Computed values

r2SCAN with HSE06 band edges predicts that a native Pb interstitial in PbAs2O6 (P-31m, no. 162) (Δμ at the growth limit of lowest defect ΔHf) (remark: further charges may be stable) has a formation energy with Fermi level at valence band top (charge +2) of 0.08 eV.
r2SCAN + SOC predicts that VFe4Al3 (P4/mmm, no. 123) has a magnetic anisotropy constant of 0.52 MJ/m³ and a magnetic anisotropy energy of 0.077 meV per magnetic atom.
r2SCAN predicts that amorphous Al1O0.6N0.6 on monolayer MoTe2 (remark: a learned potential made the glass; this method failed its lab check) has an insulator density of 3.007 g/cm³ and an insulator's optical permittivity of 3.534.
r2SCAN gives AgAu5Bi (P4/mmm) a field gradient Vzz (Ag) of -0.04 ×10²¹ V/m².